Q: What does HSE06 give for Zr6CoSn2 (P-62m, No. 189)?
A: The DOS within ~0.4 eV of EF is 0.753 states/eV per atom.

Q: What does B1WC give for Na4Ag2PSb (Amm2, No. 38)?
A: The theoretical max. energy gap near EF is 1.290 eV and the theoretical HOMO-LUMO gap is 1.290 eV.